We ran r²SCAN+rVV10 on a periodically repeated stack of (100)-oriented TiO2 and SiO2 layers on a common anatase lattice (1 and 1 cation planes in turn, stress-free, space group P21/m, the ideal anatase cell's axes) (remark: this method missed its lab check) and found that its polar soft-mode frequency ω_SM along a is 426 cm^-1, its wavenumber of the soft transverse optical phonon polarised along b is 423 cm^-1, its ω_soft (E ∥ c) is 502 cm^-1, its soft-mode fraction of the ionic dielectric tensor component ε_ion,aa is 0.55, its soft-mode fraction of the ionic dielectric tensor component ε_ion,bb is 0.23 and its soft-mode share of the c-axis lattice permittivity is 0.73.
We ran LAK on r²SCAN geometries on an O atom (bonded to 1 In and 3 Zn; 3.20 Å from the defect) at an O vacancy holding one H (charge -1; as H on metal; the missing O was bonded to 1 In and 2 Zn; nearest metals Zn at 1.8 Å, Zn at 2.0 Å, In at 2.2 Å, In at 3.2 Å and Zn at 3.3 Å) in amorphous In-Zn oxide (In:Zn = 1:2) (remark: such values missed their lab check; a learned potential made the glass; it may ionize in a larger cell; metals trap two of the electrons, and in HSE06 such forms are almost never as stable as charge +1) and found that its C_Q(¹⁷O) is -1.39 MHz.
When bare Ru(0001) following bromine adsorption, 5.3 × 10¹⁴ cm⁻² Br added (0.76 nm² surface cell) is calculated with rev-vdW-DF2//r²SCAN+rVV10 (remark: r2SCAN+rVV10 missed its lab check on level shifts), the WF is 4.65 eV and the ΔΦ relative to the unmodified surface is -0.59 eV.
When the reaction O-H* + MoF6 → O-MoF5* + HF on methylated amorphous SiO2 with 2.8 Si-CH3/nm² and 1.4 OH/nm² (model of SiOCH) (supercell area 1.45 nm², p_gas = 10 Pa) is calculated with transition-state theory on r²SCAN+rVV10 (remark: this method missed its lab check on sticking probabilities; one patch of a glass that a learned potential made; the slab may have a lower form), the activation energy for reaction out of the adsorbed state from the Arrhenius equation at 250 °C is 0.71 eV, the log10 of the attempt frequency for reaction from the adsorbed state in s⁻¹ at 250 °C is 11.0, the log10 k_fwd (k_fwd in s⁻¹, adsorbed reactant) at 250 °C is 4.1, the common logarithm of the rate coefficient for the reverse process (per second) at 250 °C is 4.2 and the log10 of the probability of reaction per gas-surface collision at 250 °C is -7.3.
When an O atom (bonded to 3 In and 1 Zn; 3.29 Å from the defect) at an O vacancy holding two H (charge +2; as one H on metal and a hydroxyl; the missing O was bonded to 3 Ga; nearest metals Ga at 1.6 Å, Ga at 2.1 Å, Ga at 2.7 Å, Ga at 2.9 Å and In at 3.4 Å) in amorphous InGaZnO4 (cooled at 3 K/ps) is calculated with LAK on r²SCAN geometries (remark: such values missed their lab check; a learned potential made the glass; includes a lasting rearrangement of the glass), the C_Q(¹⁷O) is -1.71 MHz.
We ran HSE06 ΔSCF on r²SCAN+rVV10 geometries on a Cl atom (in Cl2Hf; bonded to Hf, and to Zr of the surface) of the adsorbed product of the step HfCl3* → HfCl2* + Cl* (earlier: HfCl4 dissociates at its bond to Cl) on bare (-111) surface of monoclinic ZrO2 (adsorbed at a surface density of 0.75 × 10¹⁴ per cm²) (remark: its lab check passed, but had no case like this; the product may have lower forms) and found that its Cl 2p3/2 binding energy (referenced to the vacuum level of the adsorbate-free surface, calibrated to one measured line) is 204.04 eV.
When a defect-free Si-O bonding site near the interface of an a-SiO2 film on a-InGaZnO4 (model 2) (2.1 Å into the amorphous SiO2 from interface 1, total charge 0, reaction: Si-O + a free H atom → Si• + H-O) is calculated with r²SCAN+rVV10 (remark: one path at one site in one model; an end point may not be fully relaxed; not checked against measurements), the energy of the initial state relative to the neutral site alone and a free H atom is -0.11 eV.
We ran r²SCAN+rVV10 on the removal of one surface atom as HfF4(g) on hydroxyl-terminated monoclinic HfO2(001) with 7.6 bridging OH/nm², loaded with 3.8 HF/nm² (1.05 nm² surface cell) (remark: not checked against measurements; an upper bound) and found that its energy cost of removal at the easiest site found, with any ligands abstracted from the surface is 6.55 eV.
We ran harmonic transition-state theory on r²SCAN+rVV10//rev-vdW-DF2 on the reaction SiI3CH3* → SiI2CH3* + I* on Si-terminated TaSi2(10-12) (remark: the same calculation in rev-vdW-DF2 missed its lab check on barriers; the surface itself rearranges) and found that its log10 of the reverse rate constant in s⁻¹ at 300 °C, per site at unit coverages is -3.6.
We ran LDA on r²SCAN+rVV10 geometries on a vacant N site at the (21-30)-oriented 180° domain wall in w-AlN (charge state +1, one defect per 83 Å² of an IDB* kinked every 2½ cells, wall step displacing the kinks, +4% biaxial strain perpendicular to the polarization) (remark: not checked against measurements; uncorrected for its images' field, which can attract the wall) and found that its domain-wall binding energy of the defect (positive = bound) is 0.149 eV and its abs(E_domain 1 − E_domain 2) of the defect is 0.000 eV.
We ran LAK on r²SCAN geometries on an In atom (bonded to 6 O at 2.12 to 2.28 Å) in amorphous In-Zn oxide (In:Zn = 1:1) (defect-free, quenched sample 1) (remark: such values missed their lab check, which had only other elements; a learned potential made the glass) and found that its nuclear quadrupole interaction constant C_Q(¹¹⁵In) is -91 MHz.
We ran LAK with a full core hole on r²SCAN geometries on an O atom (neighbours Ga at 1.91 Å (which has 4 O), Zn at 2.01 Å (4 O), In at 2.26 Å (5 O), In at 2.28 Å (5 O); 2.14 Å from the defect) at an O vacancy (charge +2; the missing O was bonded to 1 In, 1 Ga and 2 Zn; nearest metals Zn at 2.0 Å, Ga at 2.1 Å, In at 2.3 Å, Zn at 2.8 Å and Zn at 3.0 Å) in a-InGaZnO (In:Ga:Zn = 5:1:6) (broadening = 1 eV, energy calibrated to expt. ZnO peak) (remark: not checked against measurements; a learned potential made the glass) and found that its maximum cross-section σ_max of the 1st of 2 O K-edge absorption peaks is 1.11 Mb and its O K-edge absorption cross section at the 2nd of 2 peaks is 0.71 Mb.
When the aqueous cleavage of the Al-O bond of [Al(OH)3-OSi(OH)3]⁻ (a cluster model of a silicate of Al) by H2O2 (keeping its O-O bond) (3 additional explicit water molecules, 1 M etchant, pathway in which the metal first binds the incoming group) is calculated with LC-ωPBE-D3(BJ)/SMD//B3LYP-D4 (remark: this method missed its lab check; includes the metal's uptake of water; the metal may hold too few waters; forms with a further bridge, which can be much lower, were left out), the Gibbs energy change ΔG for forming the prereaction complex from the separated reactants at 25 °C is -0.4 kJ mol⁻¹, the ΔG_TS1 vs. isolated reactants (Al–O bond making plus 3 H transfers, T = 25 °C) is 71.8 kJ mol⁻¹, the G_rel of the 1st intermediate (intact bond, new metal-bound group other than H2O, T = 25 °C, referenced to separated reactants) is 13.3 kJ mol⁻¹, the relative Gibbs energy of TS2 (2 H transfers, 25 °C, separated reactants = 0) is 70.9 kJ mol⁻¹, the G_rel of intermediate 2 after coordination of a new non-water ligand to the metal and before bond cleavage (25 °C, reference: separated reactants) is 56.8 kJ mol⁻¹ and the Gibbs free energy change from the separated reactants to the product complex at 25 °C is 31.6 kJ mol⁻¹.
When a Si atom (bonded to 3 Si at 2.34 to 2.36 Å and 1 Ge at 2.40 Å; 2.0 Å into the Si0.5Ge0.5 from the interface) in a stack of SiO2 on the (001) surface of Si0.5Ge0.5 constrained in plane to the silicon lattice is calculated with HSE06 ΔSCF (remark: atoms' shifts narrowly missed their lab check; one small model of the interface; the alloy is an ordered stand-in; the frozen core made Si's shifts 12% too large in test molecules), the Si 2p CLS vs. mean BE inside Si0.5Ge0.5 is -0.12 eV.
We ran CCSD(T)//ωB97X-D3(BJ) on the electron-impact fragmentation of TiHF2 gas into the cation TiF2⁺ and the atomic anion H⁻ (remark: not checked against measurements) and found that its thermodynamic energy threshold E_thr at 0 K is 10.02 eV.
We ran binary-encounter-Bethe (BEB) theory on Hartree-Fock orbitals with an ωB97M-V threshold on gaseous CH2tBu (name: neopentyl radical) (remark: not checked against measurements) and found that its electron-impact TICS at 70 eV is 13.3 Å², its electron-impact TICS at 100 eV is 13.0 Å², its electron-impact TICS at 200 eV is 10.3 Å², its electron-impact TICS at 500 eV is 5.99 Å² and its electron-impact TICS at 1000 eV is 3.62 Å².